Q: What does transition-state theory on HSE06-D3(BJ)//r2SCAN+rVV10 (no better than guessing on published processes) give for the initial uptake of AsH3 with no inhibitor on bare Si(100), with buckled dimers (p(2×2)) versus amorphous Si3N4 with 4.3 NH2 and 4.3 NH per nm² (precursor at 10 Pa) (remark: r2SCAN+rVV10 missed its lab check on sticking probabilities; first steps on ideal surfaces, not a film's selectivity; one patch of a glass that a learned potential made; the limits are for a further step that takes 1 s or no time; the slab has a lower form; this approach missed its lab check on selectivity)?
A: The lower bound on log10 of the uptake rate on bare silicon relative to Si3N4 at 400 °C is 8.0, the lower bound on log10 of the uptake rate on bare silicon relative to Si3N4 at 500 °C is 6.5, the lower bound on log10 of the uptake rate on bare silicon relative to Si3N4 at 600 °C is 4.3, the high end of the range of log10(rate of uptake on adsorbate-free Si / rate on Si3N4) at 400 °C is 15.1, the high end of the range of log10(rate of uptake on adsorbate-free Si / rate on Si3N4) at 500 °C is 14.4 and the high end of the range of log10(rate of uptake on adsorbate-free Si / rate on Si3N4) at 600 °C is 14.7.